Zn2SF2 (P42/nmc) / DD-r2SCANH with spin-orbit coupling / excess of the least direct gap over the band gap by DD-r2SCANH 0.17 eV
Ti$_3$MoTe$_3$O$_2$F$_{16}$ (P1) / DD-r2SCANH with spin-orbit coupling / excess of the least direct gap over the band gap by DD-r2SCANH 0.01 eV